Calculated properties

rev-vdW-DF2 predicts that the band of the symmetric C-H stretch of CH3 bonded to C (mixed with the antisymmetric C-H stretch of CH2 bonded to C and N; one mode per cell) at the reacting site after the step (O)2Hf(NEtMe)2* + H2O → (O)2Hf(NEtMe)(OH)* + HNEtMe (earlier: Hf(NEtMe)4 binds at O-H and loses NEtMe as HNEtMe, then the grafted group loses NEtMe as HNEtMe to another O-H) on amorphous SiO₂ with 4.1 OH/nm² (cell area 1.5 nm²) (remark: such values missed their lab check in r2SCAN+rVV10; one small patch, and a learned potential made the glass; the product may have lower forms) has a harmonic wavenumber of 2942 cm⁻¹.